Simulation summary

When CdInSbTe (R3m) is calculated with r²SCAN+rVV10, the elastic constant C11 is 72.4 GPa, the elastic constant C12 is 31.7 GPa, the elastic constant C13 is 27.5 GPa, the elastic constant C33 is 77.8 GPa, the elastic constant C44 is 15.4 GPa and the elastic constant C14 is -6.1 GPa.

We ran r2SCAN on Ba2Au3Sn4Bi (P-4m2, #115) and found that its elastic constant C11 is 74.6 GPa, its elastic constant C12 is 49.6 GPa, its elastic constant C13 is 50.2 GPa, its elastic constant C33 is 85.7 GPa and its elastic constant C66 is 18.5 GPa.

When CaAgScSe3 (P2_1/m, #11) is calculated with r2SCAN, the elastic constant C44 is 29.6 GPa, the elastic constant C55 is 20.4 GPa, the elastic constant C66 is 35.5 GPa, the elastic constant C15 is -13.5 GPa, the elastic constant C25 is 2.7 GPa and the elastic constant C35 is 12.1 GPa.

When Nb2RhAl3 (P6_3/mmc, #194) is calculated with r2SCAN, the elastic constant C11 is 304 GPa, the elastic constant C12 is 89.5 GPa, the elastic constant C13 is 125 GPa, the elastic constant C33 is 295 GPa and the elastic constant C44 is 107 GPa.